Calculated properties

## MgNi2Ge (magnesium nickel germanide) (Fm-3m)
DFT-PBEsol results
density: 7.18 g/cc
energy relative to competing phases: 105 meV/atom
total DOS at the Fermi energy: 0.52 per eV per atom

## Ba2KO12SrTa2Ti2 (P63/mmc)
DFT-r2SCAN results
density: 6.61 g/cc
energy relative to competing phases: 22 meV/atom
cohesive energy per atom: 6.55 eV atom⁻¹

## Ba5AgP3 (P63/mcm)
DFT-r2SCAN results
density: 4.86 g/cc
energy relative to competing phases: 95 meV/atom
cohesive energy per atom: 3.57 eV atom⁻¹

## face-centered cubic zinc, no spin
DFT-r2SCAN results
density: 7.57 g/cc
cohesive energy per atom: 1.43 eV atom⁻¹
total DOS at the Fermi energy: 0.29 per eV per atom
experiment: Zn (P63/mmc): density 7144 kg/m³ (293 K), cohesive energy 31.2 kcal/mol (298 K)

## TlBaAl3O6 (thallium barium aluminum oxide) (P-43m)
DFT-r2SCAN results
density: 3.95 g/cc
energy relative to competing phases: 67 meV/atom
cohesive energy per atom: 5.80 eV atom⁻¹

## Ge2SeS (Pmc21)
r2SCAN+rVV10 results
density: 4.75 g/cc
cohesive energy per atom: 3.72 eV atom⁻¹

## Co-Ni-Cu compound Co4Ni3Cu (I4/mmm)
DFT-r2SCAN results
density: 9.15 g/cc
energy relative to competing phases: 70 meV/atom
cohesive energy per atom: 4.55 eV atom⁻¹
total DOS at the Fermi energy: 0.86 per eV per atom

## VReB2 (Amm2)
DFT-r2SCAN results
density: 11.43 g/cc
energy relative to competing phases: 40 meV/atom
cohesive energy per atom: 6.77 eV atom⁻¹
total DOS at the Fermi energy: 0.48 per eV per atom

## Li3CuS8 (lithium copper sulfide) (P21/c)
DFT-r2SCAN results
density: 2.66 g/cc
energy relative to competing phases: 122 meV/atom
cohesive energy per atom: 3.17 eV atom⁻¹
total DOS at the Fermi energy: 0.64 per eV per atom

## MgSnP2 (magnesium tin phosphide) (P41212)
DFT-r2SCAN results
density: 3.24 g/cc
energy relative to competing phases: 64 meV/atom
cohesive energy per atom: 3.29 eV atom⁻¹

## NiSi5P4 (I-4)
DFT-r2SCAN results
density: 3.01 g/cc
energy relative to competing phases: 13 meV/atom
cohesive energy per atom: 4.39 eV atom⁻¹

## AgAs2Hg2Se6Tl (I-42m)
r2SCAN+rVV10 results
density: 6.77 g/cc
energy relative to competing phases: 9 meV/atom
cohesive energy per atom: 2.66 eV atom⁻¹

## ZnBe2Te3 (Cmc21)
DFT-r2SCAN results
density: 5.27 g/cc
energy relative to competing phases: 11 meV/atom
cohesive energy per atom: 3.14 eV atom⁻¹

## ordered Hf0.875Zr0.125O2 (P1)
r2SCAN+rVV10 results
density: 9.98 g/cc
energy relative to competing phases: 14 meV/atom
cohesive energy per atom: 7.94 eV atom⁻¹

## Cr2SiO5 (I41/amd)
DFT-r2SCAN results
density: 4.08 g/cc
energy relative to competing phases: 7 meV/atom
cohesive energy per atom: 5.88 eV atom⁻¹

## Na-Au-Tl compound NaAu2Tl (Pmma)
DFT-r2SCAN results
density: 11.14 g/cc
energy relative to competing phases: 58 meV/atom
cohesive energy per atom: 2.73 eV atom⁻¹
total DOS at the Fermi energy: 0.31 per eV per atom

## Bi8Te3 (bismuth telluride) (R-3m)
vdW-DF-cx results
density: 9.06 g/cc
energy relative to competing phases: 10 meV/atom
total DOS at the Fermi energy: 0.07 per eV per atom

## Ba2Pb5Te2 (barium lead telluride) (P4/nmm)
r2SCAN+rVV10 results
density: 7.85 g/cc
energy relative to competing phases: 74 meV/atom
cohesive energy per atom: 3.62 eV atom⁻¹
total DOS at the Fermi energy: 0.35 per eV per atom

## Co-Ni-Pt compound Co2NiPt (P42/mmc)
DFT-r2SCAN results
density: 12.77 g/cc
energy relative to competing phases: 18 meV/atom
cohesive energy per atom: 5.05 eV atom⁻¹
total DOS at the Fermi energy: 0.70 per eV per atom

## Ba-Mg-Be compound BaMgBe4 (P6/mmm)
DFT-PBEsol results
density: 3.17 g/cc
energy relative to competing phases: 352 meV/atom
total DOS at the Fermi energy: 0.51 per eV per atom

## LaTcO5 (lanthanum technetium oxide) (Cc)
DFT-r2SCAN results
density: 4.88 g/cc
energy relative to competing phases: 62 meV/atom
cohesive energy per atom: 5.75 eV atom⁻¹

## Cs3InSb2 (cesium indium antimonide) (Immm)
r2SCAN+rVV10 results
density: 4.06 g/cc
energy relative to competing phases: 45 meV/atom
cohesive energy per atom: 2.32 eV atom⁻¹

## dichlorine oxide (Cl2O) (Imm2)
rev-vdW-DF2 results
density: 2.02 g/cc
energy relative to competing phases: 297 meV/atom

## HfNbP (hafnium niobium phosphide) (Pnma)
DFT-r2SCAN results
density: 10.00 g/cc
energy relative to competing phases: -86 meV/atom
cohesive energy per atom: 6.52 eV atom⁻¹
total DOS at the Fermi energy: 0.45 per eV per atom